First-principles data

compound; symmetry; case; functional; result
MgCd4Zn3O8; Pm; -1.2% [001] uniaxial strain; r2SCAN; "longest distance from Zn to its first shell of neighbours 2.001 Å; mean transverse strain 0.486 %"
CdZn2O3; Imm2; (001) biaxial strain, ε = -0.75%; PBEsol; "longest distance from Zn to its first shell of neighbours 1.977 Å; strain normal to the (001) plane 1.191 %"
orthorhombic ZnGeN2; Pna21; +1.5% biaxial strain in the (001) plane; PBEsol; "longest distance from Zn to its first shell of neighbours 2.061 Å; strain normal to the (001) plane -0.770 %"
Zn6CN2Te; Pmn21; -; PBE; longest distance from Zn to its first shell of neighbours 2.058 Å
MgCdZn2O4; Amm2; +2% [100] uniaxial strain; PBE; "longest distance from Zn to its first shell of neighbours 2.075 Å; mean transverse strain -0.858 %"
orthorhombic zinc silicon nitride; -; -; PBEsol; longest distance from Zn to its first shell of neighbours 2.041 Å
zinc metastannate; C2/m; -3% [001] uniaxial strain; LDA; "longest distance from Zn to its first shell of neighbours 1.977 Å; mean transverse strain 0.881 %"
MgCd3Zn3O7; Cm; +1.6% [001] uniaxial strain; PBE; "longest distance from Zn to its first shell of neighbours 2.035 Å; mean transverse strain -0.499 %"
ZnB4Ge; Pmmm; -; PBEsol; longest distance from Zn to its first shell of neighbours 2.489 Å
CaCdZn2O4; Amm2; +3% biaxial strain in the (010) plane; PBEsol; "longest distance from Zn to its first shell of neighbours 2.039 Å; strain normal to the (010) plane -3.844 %"
Cd2SnZnO4; Pm; -2.4% biaxial strain in the (001) plane; r2SCAN+D3(BJ); "longest distance from Zn to its first shell of neighbours 2.002 Å; strain normal to the (001) plane 3.441 %"
CdZn3S2Se2; Cmm2; (100) biaxial strain, ε = +1.6%; PBE; "longest distance from Zn to its first shell of neighbours 2.500 Å; strain normal to the (100) plane -1.189 %"